Calculated properties

At the PBEsol level, C11b WSi2 (112)[1-10] symmetric tilt grain boundary containing interstitial B (A = 0.82 nm² per solute) (remark: not checked against measurements) shows an interstitial segregation energy from bulk WSi2 at the lowest-energy segregation site (negative if exothermic) of -2.29 eV.

At the r2SCAN level, the C interstitial at the coincidence interface between tetragonal WSi2(110) and Ta-terminated TaN(0001) (WC structure) (most stable interstitial site, 0.71 nm² per solute atom, 4:9 coincidence of surface unit cells, 0.2° in-plane rotation, strain in TaN of 3.1% and 2.3%) (remark: not checked against measurements; an idealized interface, with no sites tried inside the TaN) shows a segregation energy relative to an interstitial site in bulk WSi2 (negative = favourable) of -4.56 eV.

At the r2SCAN level, an interstitial B atom at the 3C-SiC(111)/tetragonal WSi2(110) coincidence interface with Si termination on the SiC side (Γ = 1/0.71 atoms/nm², 4:9 interface supercell, twisted by 0.2°, SiC lattice strained -1.7% and -2.5%) (remark: not checked against measurements; an idealized interface, with no sites tried inside the SiC) shows an interstitial segregation energy from bulk WSi2 at the lowest-energy segregation site (negative if exothermic) of -2.65 eV.

According to RPBE, interstitial N at the coincidence interface of tetragonal WSi2(110) with N-terminated TiN(111) (one solute atom per 0.71 nm², matched at 4:9 surface cells, rotated by 0.2°, TiN strained by 1.2% and 0.4%) (remark: not checked against measurements; an idealized interface, with no sites tried inside the TiN) has an interstitial segregation energy from bulk WSi2 at the lowest-energy segregation site (negative if exothermic) of -3.22 eV.